Ga1 K2 Na1 P2 (Ibam) by r2SCAN+rVV10 → ρ 2.59 g/cc, E_compound − E_competing phases -50 meV/atom, E_coh per atom 2.79 eV/atom [measured: density 2.521 g/cm³ (orthorhombic, X-ray density)]
trigonal lanthanum fluoride by DFT (r2SCAN) → ρ 5.94 g/cc, E_compound − E_competing phases -873 meV/atom, E_coh per atom 6.15 eV/atom [measured: density 6 g/cm³, cohesive energy 6.13 eV per atom (heats of formation)]
Cu1 Rb2 Sb1 (Cmcm) by r2SCAN+rVV10 → ρ 4.20 g/cc, E_compound − E_competing phases 37 meV/atom, E_coh per atom 2.52 eV/atom
C2 Os1 U2 (I4/mmm) by DFT (r2SCAN) → ρ 15.25 g/cc, E_compound − E_competing phases -53 meV/atom, E_coh per atom 7.14 eV/atom, density of states at the Fermi energy 0.40 per eV per atom